Formula, Symmetry, System, Method, Remark, Computed band gap at the surface [eV]
La2Ti2O7, Cmc21, "(100) surface, ending in La2Ti2O7 over La2Ti2O7", r²SCAN, -, 3.00
(210) cubic RhSbS surface, "P2₁3, cubic", terminated by S over S and 2 Rh, r²SCAN, -, 0.00
(170) orthorhombic zirconium trisulphide surface, "Cmcm, orthorhombic", "terminated by S over S, S, Zr, S and Zr", r2SCAN+rVV10, -, 1.26
(101̄) monoclinic Mg₅ZnO₆ surface, "C2/m, monoclinic", terminated by Mg₅ZnO₆ over Mg₅ZnO₆, r²SCAN, -, 3.57
(104̄) monoclinic KNdGeS₄ surface, "P2₁, monoclinic", "terminated by K (out of K₂Nd₂Ge₂) over S, half a layer of K₂Nd₂Ge₂, 3 S, S, 3 S, KNd₂Ge₂ (out of K₂Nd₂Ge₂) and 3 S", r2SCAN+rVV10, 4f levels left out, 2.45
(112̄0) rhombohedral InGaAsP surface, "R3m, rhombohedral", terminated by InGaAsP over InGaAsP, r2SCAN+rVV10, -, 0.35
(110) monoclinic Ba₂Al₂S₅ surface, "C2/c, monoclinic", terminated by BaAl over 2 S, r2SCAN+rVV10, -, 2.86
(211) tetragonal SrTe₃O₈ surface, "P4₂/m, tetragonal", "terminated by half a layer of O over Te (out of TeO), O (out of TeO), half a layer of O and SrO", r²SCAN, -, 2.80
(001) monoclinic Cu₂CdGeTe₂Se₂ surface, "C2, monoclinic", terminated by half a layer of Cd over Te, r2SCAN+rVV10, -, 0.18
(011̄2) calcite-type scandium orthoborate surface, -, "terminated by half a layer of O over half a layer of BO, half a layer of O and Sc", r²SCAN, -, 4.34
(112̄0) hexagonal Nd₃CuGeS₇ surface, "P6₃, hexagonal", terminated by half a layer of Cu₂Ge₂S₂ over 2 S, r²SCAN, 4f levels left out, 1.67
(100) tetragonal K₂Na(NH₂)₃ surface, "P4₂/m, tetragonal", terminated by half a layer of K over Na, r²SCAN, -, 2.44
(001) monoclinic LaCuMnSe₃ surface, "P2₁/m, monoclinic", terminated by Se over MnSe, r²SCAN, -, 1.01
(100) tetragonal Ba₅Hf₄S₁₃ surface, "I4/mmm, tetragonal", terminated by Ba₅Hf₄S₁₃ over Ba₅Hf₄S₁₃, r2SCAN+rVV10, -, 0.20
(213̄4) rhombohedral KTlO₂ surface, "R3̄m, rhombohedral", terminated by KTlO₂ over KTlO₂, r²SCAN, -, 1.30
(11̄0) triclinic Rb₄B₉S₉ surface, "P1̄, triclinic", terminated by S over Rb, r²SCAN, -, 3.19
(010) orthorhombic AuAlSe₂ surface, "Ibam, orthorhombic", terminated by Se over AuAl, r2SCAN+rVV10, -, 1.61
(100) monoclinic Mg₂ZrO₄ surface, "C2/m, monoclinic", terminated by O over Mg, r²SCAN, -, 4.48
(100) orthorhombic RbLaF₄ surface, "Pnma, orthorhombic", terminated by half a layer of F over F, r²SCAN, -, 6.59
(010) monoclinic yttrium dititanate surface, "C2/m, monoclinic", terminated by Y over 2 O, r²SCAN, -, 4.14
Gd2W4O15, P21/c, "(001) surface, ending in O over Gd and O", r²SCAN, -, 3.80
(101) orthorhombic potassium barium orthophosphate surface, "Pnma, orthorhombic", terminated by 2 O over K, r²SCAN, -, 3.78
(001) monoclinic Ca₂MnTa₂O₈ surface, "C2/c, monoclinic", "terminated by half a layer of O over half a layer of O, half a layer of O and O", r2SCAN+U, -, 3.44
(001) orthorhombic indium titanate surface, "Pnma, orthorhombic", terminated by O over O and Ti, r²SCAN, -, 2.32